Simulation summary

RPBE ΔSCF on r2SCAN+rVV10 geometries run on bare NiSi(010), in the setting Pnma, whose b is the shortest axis, surface Ni atom (bonded to 6 Si, and to Ru of the adsorbate; 1.3 Å below the adsorbate-free surface's top heavy atom) beside intact adsorbed RuCp2, coverage 0.89 per nm² (remark: its lab check passed, but had no case like this; the thin slab distorts; the surface is metastable, as it has a lower form; partly dissociated, with a bond stretched by over 18%) finished: core-level Ni 2p3/2 binding-energy shift (relative to the substrate's own line) = -0.35 eV